Computed values

When orthorhombic Pd3Ga3Nb2 (C222, #21) is calculated with DFT (PBEsol) (remark: doubtful: the cell and its end members may not have kept one structure), the energy of mixing from NbPd3 and NbGa3 in the I4/mmm structure is 86.38 meV/atom.